First-principles data

Task: estimate the HISS result for Cr_Si in Si (net spin 2 μB at charge 0 and 3 μB at charge -1) (remark: may be a broken-symmetry spin state).
Answer: mass-weighted structural difference ΔQ = (Σ mi ΔR_i²)^½ between charge states 0 and -1 2.14 amu^½ Å and largest atomic displacement between the 0 and -1 charge states 0.17 angstrom

Task: estimate the HISS result for C on O's site in monoclinic HfO2 (space group P21/c) (on the O site with 3 Hf neighbours at a mean 2.08 Å, net spin 0 μB at charge +4 and 1 μB at charge +3, in a metastable form at charge +3) (remark: it has rearranged away from the named sites).
Answer: mass-weighted structural difference ΔQ = (Σ mi ΔR_i²)^½ between charge states +4 and +3 2.62 amu^½ Å and largest atomic displacement between the +4 and +3 charge states 0.19 angstrom

Task: estimate the HISS result for C_i in alpha-quartz SiO2 (net spin 1 μB at charge -1 and 0 μB at charge -2).
Answer: mass-weighted structural difference ΔQ = (Σ mi ΔR_i²)^½ between charge states -1 and -2 1.87 amu^½ Å and largest atomic displacement between the -1 and -2 charge states 0.18 angstrom

Task: estimate the HISS result for Sb_N in beta-Si3N4 (on the N site with 3 Si neighbours at a mean 1.74 Å, net spin 1 μB at charge +3 and 0 μB at charge +2, in a metastable form at charge +2) (remark: it has rearranged away from the named sites).
Answer: mass-weighted structural difference ΔQ = (Σ mi ΔR_i²)^½ between charge states +3 and +2 2.01 amu^½ Å and largest atomic displacement between the +3 and +2 charge states 0.15 angstrom

Task: estimate the DD-r²SCAN result for Ca_Si in 4H-SiC (space group P63mc) (on the quasi-cubic site of Si, net spin 1 μB at charge -1 and 0 μB at charge -2).
Answer: mass-weighted structural difference ΔQ = (Σ mi ΔR_i²)^½ between charge states -1 and -2 1.17 amu^½ Å and largest atomic displacement between the -1 and -2 charge states 0.11 angstrom